First-principles data

| compound | space group | system | functional | remark | result |
|---|---|---|---|---|---|
| TaN | P-62m | Cu solute, element-rich limits at μ$_{i}$ = μ$_{i}$(pure element) or where a vacancy formation energy reaches zero, other compounds neglected | optB86b-vdW on r²SCAN geometries | the same calculation in r2SCAN missed its lab check; may not be converged with the cell's size; this route is in doubt | equilibrium E$_{a}$ for Ta-vacancy-assisted diffusion from the ground-state site, Ta-rich 6.70 eV; Q (V_Ta mechanism, equilibrium, N-rich, from the most stable site) 4.02 eV |
| Ta$_{2}$C | P-3m1 | Li solute, element-rich limits at μ$_{i}$ = μ$_{i}$(pure element) or where a vacancy formation energy reaches zero, other compounds neglected | r2SCAN | this method missed its lab check | equilibrium E$_{a}$ for Ta-vacancy-assisted diffusion from the ground-state site, Ta-rich 8.11 eV; Q (V_Ta mechanism, equilibrium, C-rich, from the most stable site) 7.01 eV |
| TaSi$_{2}$ | P6$_{2}$22 | Fe solute, element-rich limits at μ$_{i}$ = μ$_{i}$(pure element) or where a vacancy formation energy reaches zero, other compounds neglected | optB86b-vdW on r²SCAN geometries | the same calculation in r2SCAN missed its lab check; this route is in doubt | equilibrium E$_{a}$ for Ta-vacancy-assisted diffusion from the ground-state site, Ta-rich 9.29 eV; Q (V_Ta mechanism, equilibrium, Si-rich, from the most stable site) 6.73 eV |